Calculated properties

RPBE//rev-vdW-DF2 run on Ta(CH3C(CH2)CH3)Cl4* → TaCl4* + CH3C(CH2)CH3* on the Al-terminated Al3Ta(110) surface (remark: this method puts whole depositions too far uphill; the program warned about an electronic state) finished: reaction energy at infinite separation of the adsorbed species = -0.79 eV
r2SCAN+rVV10//rev-vdW-DF2 run on O atom transfer from adsorbed CH2C(CH)O to the Si-terminated NiSi2(111) surface, leaving CH2CCH* (remark: not checked against measurements) finished: reaction energy at infinite separation of the adsorbed species = 0.52 eV
optB88-vdW//rev-vdW-DF2 run on the reaction Ta(NH3)F4* → Ta(NH2)F4* + H* on N-terminated ε-TaN(10-11) (remark: this method puts whole depositions too far uphill) finished: reaction energy at infinite separation of the adsorbed species = -1.09 eV
r2SCAN+rVV10//rev-vdW-DF2 run on the reaction MoH2Cp2* + H* → MoHCp2* + H2* on Mo(321) (remark: this method puts whole depositions too far uphill) finished: reaction energy at infinite separation of the adsorbed species = -0.01 eV
optB88-vdW//rev-vdW-DF2 run on reaction Ir(Me-amd)* → Ir(CH3NC(CH2)NCH3)* + H* on Si-terminated IrSi(011) (axes b < a < c), Me-amd: N,N'-dimethylacetamidinate (remark: this method puts whole depositions too far uphill) finished: reaction energy at infinite separation of the adsorbed species = 0.28 eV
RPBE//r2SCAN+rVV10 run on amorphous HfO2 with an unpassivated surface, etch step *OH + *OH → *O + H2O(g) (H2O forming from OH and a neighbouring OH; once the site has reacted with 2 HF), 1.19 nm² cell (remark: not checked against measurements; one patch of a glass that a learned potential made; other bonds change too; the initial surface may have a lower form) finished: reaction energy to separated products at the most favourable site found = 0.46 eV
optB88-vdW//rev-vdW-DF2 run on surface reaction CH3CH2C(O)CCHCHCH_ads → CH3CH2C(O)CCHCHC_ads + H_ads on single-crystal Co(0001) (remark: not checked against measurements) finished: reaction energy at infinite separation of the adsorbed species = -0.08 eV
optB88-vdW//rev-vdW-DF2 run on reaction SiH4* + Cl* → SiH3* + HCl* on Ni-terminated δ-Ni2Si(100) (axes b < a < c) (remark: not checked against measurements) finished: reaction energy at infinite separation of the adsorbed species = 0.73 eV
optB88-vdW//r2SCAN+rVV10 run on amorphous Al2O3 film surface with an areal OH density of 7.2/nm², reaction O-H* + MoCl5 → O-MoCl4* + HCl at a full inhibitor layer of bis(dimethylamino)dimethylsilane (bound by SiMe2(NMe2)2 + H* → SiC4H12N* + C2H7N; 1.8 per nm²), 1.11 nm² cell (remark: not checked against measurements; one patch of a glass that a learned potential made; the slab has a lower form) finished: ΔE_rxn (separated reactants → adsorbed products) = -1.01 eV, ΔEr for non-interacting reactants going to non-interacting products = -1.05 eV
r2SCAN+rVV10//rev-vdW-DF2 run on the reaction cyclo[C(C(C)(CH2))CHCC(C)CHCH]* → CH2C(C)C(CHC)CHCHCC* on Ru(10-11) (remark: not checked against measurements) finished: reaction energy at infinite separation of the adsorbed species = -0.24 eV
rev-vdW-DF2//r2SCAN+rVV10 run on TiN(111) surface with 1 ML of NH at the lattice positions of the next N layer, reaction N-H* + Ru(EtCp)2 → N-Ru(EtCp)* + EtCpH (Ru(EtCp)2 = bis(ethylcyclopentadienyl)ruthenium), 0.93 nm² cell (remark: not checked against measurements) finished: ΔEr for non-interacting reactants going to non-interacting products = 0.70 eV
rev-vdW-DF2 run on H atom transfer from adsorbed CH3O to the Si-terminated (112) surface of tetragonal WSi2, leaving HCHO* (remark: not checked against measurements) finished: reaction energy at infinite separation of the adsorbed species = 0.28 eV
rev-vdW-DF2//r2SCAN+rVV10 run on amorphous TiO2 film surface with an areal OH density of 4.1/nm², reaction O-H* + RuO4 → O-RuO3(OH)*, 1.46 nm² cell (remark: not checked against measurements; one patch of a glass that a learned potential made) finished: ΔE_rxn (separated reactants → adsorbed products) = 0.27 eV
optB88-vdW//rev-vdW-DF2 run on reaction Cu(cod)* + O* → Cu* + cyclo[CH(O)CH2CH2CHCHCH2CH2CH]* on Cu(111), cod: 1,5-cyclooctadiene (remark: this method puts whole depositions too far uphill) finished: reaction energy at infinite separation of the adsorbed species = 0.86 eV
r2SCAN+rVV10 run on α-cristobalite SiO2(101) with 4.9 Q3 silanols (single Si-OH) per nm², reaction O-Zr(C5H5)(NMe2)2* + O3 → O-Zr(NMe2)2(C5H5O3)* (oxidant's insertion; following O-H* + ZrCp(NMe2)3 → O-Zr(C5H5)(NMe2)2* + HNMe2; the grafted Zr is bonded to one O of the surface), 1.63 nm² cell (remark: not checked against measurements) finished: reaction energy from separated reactants to product = -0.88 eV
r2SCAN+rVV10 run on H-covered (000-1) surface of the 4H polytype of SiC, with bilayer steps, reaction H* + H* → H2(g) (recombinative desorption) at an atom of a step's edge and the lower terrace's nearest (Si-H and C-H), 2.62 nm² cell (remark: not checked against measurements; a state with two lone dangling bonds may have a lower, spin-polarized form) finished: reaction energy ΔEr to the isolated products = 3.57 eV